Computed values

When Al2Ni4Y3 (001) in C2/m (terminated by Y over Ni) is calculated with r2SCAN, the workfunction is 2.88 eV.
When the (0001) surface of MoN2 in P-6m2 (ending in N over Mo, from the bulk band edges) is calculated with HSE06, the ionisation energy is 6.87 eV.
We ran r2SCAN on PtLaSr2 (101) in P4/nmm (terminated by a half-occupied layer of Sr over Pt) and found that its out-of-plane displacement of outer strontium atoms (positive away from the slab centre) is 0.01 Å.
When the (102) surface of B2S3 in P21/c (ending in B2S3 over B2S3, from the bulk band edges) is calculated with r²SCAN+rVV10, the ionisation energy is 6.47 eV.